* Ag2GaS3 in Cc: LDA (remark: doubtful: it includes the strain energy of another functional's geometry) formation energy from the elements -0.38 eV/atom
* UBC in Cmcm, (100)-oriented surface, 9.0 Å film: MACE-MPA-0 (machine-learned potential) E_surf 2.52 J m-2
* Ga4Se3S in Cm: r2SCAN+D3(BJ) crystal density 4.808 g/cm3, average nearest-neighbor distance 2.405 Å, unit-cell edge length a 32.41 Å, length of lattice vector b 3.709 Å, unit-cell edge length c 6.422 Å, lattice angle β of the conventional cell 101.4 °
* Ga₃NP₂ in Imm2, (010)-oriented surface, 21.9 Å film: HSEsol (remark: doubtful: it includes the strain energy of another functional's geometry) E_surf 0.97 J m-2
* Sr4Mg3 in P6/mmm, neutral Sr vacancy (8-fold site), 42-atom cell, Mg-rich: r2SCAN formation energy E_f 0.71 eV
* Sn₂Pt₃S₃Se₇ in P3m1, Cr-for-Sn substitution (next to 6 Se), 1 in 6: rVV10 N(E) within ~0.4 eV of EF 0.222 states/eV per atom, spin polarization around the Fermi energy 10.59 %, total magnetic moment per cell 2.886 μB, largest on-site spin moment 2.738 μB
* MgTa₂N₄ in Cmcm, neutral H in an interstitial position, 42-atom cell, from the pure elements: r2SCAN+D3(BJ) formation energy E_f 0.06 eV
* Ti₃Se₄ in P6₃/m, Re-for-Ti substitution, 1 in 12: PET-MAD-S 1.6 (machine-learned potential) energy of substitution 3.33 eV
* Ti₂Co₂NiSi₄ in P-3m1, (11-20)-oriented surface, 7.6 Å film: LDA (remark: doubtful: it includes the strain energy of another functional's geometry) E_surf 2.24 J m-2
* TiV₂NiSi₂ in R-3m, (11-20)-oriented surface, 5.5 Å film: PBEsol E_surf 1.92 J m-2
* Ni₃Pd₃AgBi in Amm2: LDA magnetization M 0.01 Bohr magnetons per atom
* Zr₂Si in I4/mcm, Ba-for-Zr substitution, 1 in 16: HSE06 N(E) within ~0.4 eV of EF 0.499 states/eV per atom
* Pd₈ZnIn₂ in C2/m, (110)-oriented surface, 3.9 Å film: PET-OMat-S (machine-learned potential) E_surf 1.36 J m-2
* U₂SbN₂ in I4/mmm, (101)-oriented surface, 7.3 Å film: HSE06 (remark: doubtful: it includes the strain energy of another functional's geometry) E_surf 1.05 J m-2
* Au₂AgZn₄ in R-3m, (0001)-oriented surface, 6.9 Å film: GAM calculated band gap 0.00 eV
* Hf2Ti2GeSi7 in C2, As substituting for Ge, 1 in 4: r2SCAN+D3(BJ) N(E) within ~0.4 eV of EF 0.295 states/eV per atom
* SnGe₇Se₇Te in Pmm2, neutral missing Se atom (site 1 of 5), 32-atom cell: HISS calculated E_LUMO − E_HOMO 0.000 eV
* AgF₂, (010)-oriented film, about 11 Å thick: PBEsol WF 7.26 eV
* In₃Ga₅Se₆S₂ in P3m1: B1WC calculated widest DOS gap near the Fermi level EF 1.292 eV, calculated E_LUMO − E_HOMO 1.292 eV
* Bi2SO6 in C2/c, H substituting for O (site 1 of 3), 4.17% H: MGGAC total magnetic moment per cell 1.002 μB, largest on-site spin moment 0.455 μB
* Ca2AgGaN in P21/m, (010) surface, 7.2 Å film: r2SCAN+SOC N(E) within ~0.2 eV of EF 0.330 states/eV per atom
* Mg₆ZnIn₂ in P-62m: rev-vdW-DF2 N(E) within ~0.4 eV of EF 0.377 states/eV per atom
* RhGe₄ in P3₁21, Pb-for-Ge substitution (site 1 of 3), 1 in 24: BEEF-vdW (remark: doubtful: it includes the strain energy of another functional's geometry) energy of substitution 0.78 eV
* NiAs-type SnCu, Ag-for-Sn substitution, 1 in 16: PBEsol N(E) within ~0.4 eV of EF 0.319 states/eV per atom